First-principles data

According to PBE, orthorhombic Nb5CrSn5 in Immm, orthorhombic has a net spin moment of 0.2 μB per atom.

At the PBE level, rhombohedral Li2TaNbO6 in R3, rhombohedral shows a volume per atom of 11 A^3/atom.

At the revTPSS level, PtZnSeTe in P4/mmm (+2.4% uniaxial strain along [110]) shows a D(E) averaged from about 0.2 eV below to about 0.2 eV above EF of 0.319 states/eV per atom and a ⟨vF⟩ of 10.06 10⁵ m/s.

At the SevenNet-0 (machine-learned potential) level, Hg2SbI in P3m1 (remark: without LO-TO splitting) shows a top zone-centre optical mode of 90 cm⁻¹.